| compound | space group | method | remark | onset of direct absorption at 1 per μm [eV] | calculated onset above band gap [eV] | onset of direct absorption at 10 per μm [eV] | direct absorption at 589 nm [per μm] | efficiency of an ideal solar cell 0.5 μm thick by direct absorption [%] |
|---|---|---|---|---|---|---|---|---|
| Na4Sn3F10 | C2/c | r2SCAN shifted to the HSE06 gap | - | 4.65 | 0.43 | 4.80 | 0.00 | 0.0 |
| RbTlPbF$_{6}$ | P312, trigonal | r2SCAN shifted to the HSE06 gap | - | 4.67 | 0.02 | 4.67 | 0.00 | 0.0 |
| Sm2Mo3O12 | C2/c | r2SCAN shifted to the HSE06 gap | 4f levels left out | 4.90 | 0.12 | 5.04 | 0.00 | 0.0 |
| TlBaMnCl$_{5}$ | C2/c, monoclinic | r2SCAN+U+rVV10 shifted to the HSE06 gap | - | 5.40 | 0.04 | 5.76 | 0.00 | 0.0 |
| ScGeNbO6 | P42nm | r2SCAN shifted to the HSE06 gap | - | 4.44 | 0.79 | 5.10 | 0.00 | 0.0 |
| orthorhombic perovskite sodium magnesium hydride | - | r2SCAN shifted to the HSE06 gap | - | 5.14 | 0.62 | 5.57 | 0.00 | 0.0 |
| LiSrVF$_{6}$ | P$\bar{3}$1c, trigonal | r2SCAN+U shifted to the HSE06 gap | - | 7.38 | 3.66 | 7.68 | 0.00 | 0.1 |
| potassium hexanitroruthenate(II) | R$\bar{3}$, rhombohedral | r2SCAN shifted to the HSE06 gap | - | 4.06 | 0.00 | 4.08 | 0.00 | 0.0 |
| C$_{13}$H$_{10}$ClNO$_{2}$ | P$\bar{1}$, triclinic | r2SCAN+rVV10 shifted to the HSE06 gap | - | 3.02 | 0.08 | 3.25 | 0.00 | 4.2 |
| Mg$_{2}$ScUO$_{6}$ | R3, rhombohedral | r2SCAN+U shifted to the HSE06 gap | - | 4.08 | 0.06 | 5.60 | 0.00 | 0.0 |
| InCl$_{4}$ | C2/m, monoclinic | r2SCAN+rVV10 shifted to the HSE06 gap | - | 5.16 | 0.90 | 6.12 | 0.00 | 0.0 |
| KAl(NH2)4 | C2221 | r2SCAN shifted to the HSE06 gap | - | 4.94 | 0.51 | 6.08 | 0.00 | 0.0 |
| Rb$_{2}$(AsF$_{6}$)Br | C2/m, monoclinic | r2SCAN shifted to the HSE06 gap | - | 4.49 | 0.13 | 7.01 | 0.00 | 0.0 |
| NiCO3 | R-3c | r2SCAN+U shifted to the HSE06 gap | - | 5.41 | 0.03 | 5.55 | 0.00 | 0.0 |
| VSbO4 | P21/c | r2SCAN shifted to the HSE06 gap | - | 2.78 | 0.22 | 2.80 | 0.00 | 6.7 |
| Ni(H2PO2)2·6H2O | C2/c | r2SCAN+rVV10 shifted to the HSE06 gap | - | 7.72 | 1.44 | 8.69 | 0.00 | 0.0 |
| CsK2CeI6 | R3 | r2SCAN+U shifted to the HSE06 gap | - | 5.03 | 0.63 | 5.97 | 0.00 | 0.0 |
| lanthanum oxide | R$\bar{3}$c, rhombohedral | r2SCAN shifted to the HSE06 gap | - | 5.50 | 0.35 | 5.94 | 0.00 | 0.0 |
| C$_{2}$H$_{8}$NO$_{3}$P | P2$_{1}$2$_{1}$2$_{1}$, orthorhombic | r2SCAN+rVV10 shifted to the HSE06 gap | - | 7.80 | 0.30 | 8.51 | 0.00 | 0.0 |
| CsCuScF$_{6}$ | Imma, orthorhombic | r2SCAN shifted to the HSE06 gap | - | 4.68 | 0.09 | 6.23 | 0.00 | 0.0 |
| CuC$_{4}$N$_{10}$H$_{10}$Cl$_{2}$ | P$\bar{1}$, triclinic | r2SCAN+rVV10 shifted to the HSE06 gap | - | 3.49 | 0.16 | 5.22 | 0.00 | 0.4 |
| RbNa$_{2}$BiCl$_{6}$ | R3, rhombohedral | r2SCAN+rVV10 shifted to the HSE06 gap | - | 5.15 | 0.11 | 5.24 | 0.00 | 0.0 |
| CuHgH2F6 | P21/c | r2SCAN shifted to the HSE06 gap | - | 5.02 | 0.84 | 6.28 | 0.00 | 0.0 |
| magnesium hydride | Pbca, orthorhombic | r2SCAN shifted to the HSE06 gap | - | 4.15 | 1.19 | 5.18 | 0.00 | 0.4 |